Calculated properties

MgHg$_{4}$SeTe$_{4}$ [Imm2, #44] by M06-SX -> computed largest gap near E$_{F}$ 0.485 eV, computed energy gap between occupied and unoccupied states 0.485 eV
KNaNbOF$_{5}$ [P4/nmm, #129] by HSEsol -> computed largest gap near E$_{F}$ 6.409 eV, computed energy gap between occupied and unoccupied states 6.409 eV